Simulation summary

Formula; Case; Theory; Remark; Result
chlorinated HfO₂(1̄11) (monoclinic) with 2.3 terminal Cl and 6.9 bridging Cl per square nanometre; one impact of a neutral 50 eV Ar atom, incident along the normal, aimed at a point 0.1 Å from the highest Hf atom, on a line that passes 0.10 Å from Hf at the top and 1.27 Å from O 1.5 Å below the top, slab at 0 K; r²SCAN molecular dynamics; one trajectory, not a mean; "greatest depth of the Ar (below the host's highest atom, negative above it) -1.30 Å; closest approach of the projectile to any Cl atom 2.14 Å; closest approach of the projectile to any Hf atom 1.41 Å; closest approach of the projectile to any O atom 2.38 Å; greatest recoil energy of any of the slab's O atoms 3.01 eV; greatest recoil energy of any of the slab's Hf atoms 21.40 eV"
reconstructed, unterminated β-Si₃N₄(0001) slab; one impact of a neutral 25 eV Ar atom, normal incidence, aim offset 0.1 Å from the highest Si atom, miss distances 0.10 Å from Si 0.6 Å under the top and 1.66 Å from N at the top, slab 0 K; r²SCAN molecular dynamics; one trajectory, not a mean; "greatest depth of the Ar (below the host's highest atom, negative above it) -0.59 Å; closest approach of the projectile to any N atom 2.04 Å; closest approach of the projectile to any Si atom 1.49 Å; greatest recoil energy of any of the slab's Si atoms 8.73 eV; greatest recoil energy of any of the slab's N atoms 4.35 eV"